{"formula": "MoSeS", "sg": "P3̄m1, trigonal", "case": "neutral sulfur-on-molybdenum antisite defect (next to 6 Se), 36-atom cell", "xc": "r2SCAN+D3(BJ)", "calculated energy gap between occupied and unoccupied states [eV]": 0.000}